monoclinic zirconium(IV) oxide, N-for-O substitution, charge 0, spin 1/2, on the O site with 3 Zr at a mean 2.09 Å, about C1 symmetry, nucleus: Zr with 6 O at 2.07 to 2.28 Å and 1 N at 2.12 Å, 2.12 Å from the atom with the most spin
functional: HSE06
remark: this charge is never the stable one
quadrupolar coupling constant of ⁹¹Zr: -22.3 MHz
quadrupolar asymmetry parameter ηQ: 0.55
atomic spin population (Voronoi partitioning): 0.005 electrons
PAW-sphere s spin population of the atom: -0.002 electrons
d-orbital spin population in the atom's PAW sphere: -0.002 electrons
f component of the site's PAW-sphere spin magnetisation: 0.001 electrons

HfZrO4 (space group Pc), vacancy of Hf, polar orthorhombic phase, Hf and Zr in alternate (001) planes, charge -1, spin 1/2, about C1 symmetry, nucleus: Zr with 7 O at 2.02 to 2.42 Å, 2.42 Å from the atom with the most spin
functional: r2SCAN on HSE06 geometries
remark: the state is in doubt
quadrupolar coupling constant of ⁹¹Zr: -52.2 MHz
atomic spin population (Voronoi partitioning): 0.000 electrons